Computed values

r2SCAN+rVV10 run on BPSG (Si28B6P4O75 model, Si:B:P = 14:3:2), reaction P=O + H2 → P(H)-OH of one molecule with one P=O bond, at one 1.45 Å bond picked for a low product, with the attacked P bonded to 4 O, and the double bond's O to 1 P, with the molecule beside it, before it reacts (remark: the glass is a bond-switching model) finished: d(P–O) between the attacked P and the double bond's O = 1.45 Å, r(P_attacked–H_mol) for the molecule's attacking atom = 2.83 Å, d(H_attacking–H_transferred) = 0.74 Å, distance from the double bond's O to the transferred H = 2.42 Å